First-principles data

## In8AlGaP4Sb6 (C2)
LDA results
remark: doubtful: it includes the strain energy of another functional's geometry
energy of mixing from In4AlP2Sb3 and In4GaP2Sb3 in the Imm2 structure: 0.245 meV/atom